Computed values

Crystal  Symmetry  Theory  Result  expt.
LaPdBi  F4̄3m, cubic  r2SCAN  ρ 9.05 g/cm^3; energy relative to competing phases -91 meV per atom  -
CoAl2CrO6  R3  r2SCAN+U  formation energy -2.56 eV per atom  -
SrZrSiO₅  C2/c, monoclinic  r2SCAN+rVV10  average volume per atom 13.4 Å^3/atom  -
Mn₃Co₅Al₂  I4/m, tetragonal  r2SCAN  total magnetic moment per atom 1.20 μB/atom  -
Lu(OH)Cl₂  P1̄, triclinic  r2SCAN+D4  calculated E_gap 5.95 eV  -
copper iron selenide (CuFeSe₂)  P4̄2m, tetragonal  PBE  maximum local magnetic moment 2.74 μ_B; μ_0M 0.00 T; energy by which FM order is favored over the best competing order -334 meV per magnetic atom  -
BaU₂Au₆  P6/mmm, hexagonal  PBE  ρ 13.70 g/cm^3; cohesive energy E_c 4.04 eV per atom; density of states at the Fermi level 1.341 per eV per atom  -
hexagonal zinc telluride  P6₃mc, hexagonal  r2SCAN+rVV10  bulk modulus K 52 GPa  ZnTe (zincblende, F-43m): bulk modulus = 51 GPa